First-principles data

one-shot HSE06 on r2SCAN+rVV10 orbitals and geometries predicts that a free-standing (011) film of 8 cation layers cut from polar orthorhombic (Pca21) Hf0.5Zr0.5O2 (polar axis c, Hf and Zr in alternate planes, with 3 H2O taken up on each face and 1 × (H⁺ taken off on the positive face and H⁺ added on the negative face) per 37 Å² cell) (remark: this method missed its lab check; some molecules are loosely bound and turn easily; sensitive to the arrangement of H; the k-mesh can miss a band edge) has an ionisation energy (from the bulk band edge, polarization's negative face) of 7.45 eV.